{"formula": "AuScS2", "sg": "R-3m", "case": "(01-12) surface", "xc": "r²SCAN+rVV10", "ionization potential [eV]": 5.90}
{"formula": "CuCrO2", "sg": "R-3m", "case": "(01-12) surface", "xc": "r²SCAN+U", "ionization potential [eV]": 5.15}
{"formula": "Cs2PdC2 (cesium palladium carbide)", "sg": "P-3m1", "case": "(10-10)-oriented surface", "xc": "DFT-r2SCAN", "ionization potential [eV]": 1.73}
{"formula": "BiAuO2", "sg": "P21/m", "case": "(001) surface", "xc": "DFT-r2SCAN", "ionization potential [eV]": 4.93}
{"formula": "Zn2O(SO4)", "sg": "C2/m", "case": "(100)-oriented surface", "xc": "r²SCAN+rVV10", "ionization potential [eV]": 7.39}
{"formula": "Tl2SeS", "sg": "Fmmm", "case": "(001)-oriented surface", "xc": "DFT-r2SCAN", "ionization potential [eV]": 4.64}
{"formula": "Ca3Al2N4", "sg": "P212121", "case": "(011) surface", "xc": "DFT-r2SCAN", "ionization potential [eV]": 3.04}
{"formula": "CaSc2O4 (calcium scandium oxide)", "sg": "Pnma", "case": "(001)-oriented surface", "xc": "DFT-r2SCAN", "ionization potential [eV]": 5.98}
{"formula": "ZrOTe", "sg": "P4/nmm", "case": "(001)-oriented surface", "xc": "r²SCAN+D4", "ionization potential [eV]": 5.45}
{"formula": "half-Heusler LiMgP", "sg": "F-43m", "case": "(110) surface", "xc": "r²SCAN+rVV10", "ionization potential [eV]": 4.84}
{"formula": "Na2ZrO3 (sodium zirconium oxide)", "sg": "C2/c", "case": "(131)-oriented surface", "xc": "DFT-r2SCAN", "ionization potential [eV]": 5.04}
{"formula": "ZrSnSe3 (zirconium tin selenide)", "sg": "Pnma", "case": "(001)-oriented surface", "xc": "r²SCAN+rVV10", "ionization potential [eV]": 5.40}
{"formula": "KSCN", "sg": "Pbcm", "case": "(112) surface", "xc": "DFT-r2SCAN", "ionization potential [eV]": 5.62}
{"formula": "BeCdSi2P4", "sg": "I-4", "case": "(100)-oriented surface", "xc": "DFT-r2SCAN", "ionization potential [eV]": 5.27}
{"formula": "CaLaGa3OS6", "sg": "P21", "case": "(10-2)-oriented surface", "xc": "DFT-r2SCAN", "ionization potential [eV]": 5.33}
{"formula": "TiVO4 (titanium vanadium oxide)", "sg": "C2221", "case": "(101)-oriented surface", "xc": "DFT-r2SCAN", "ionization potential [eV]": 4.83}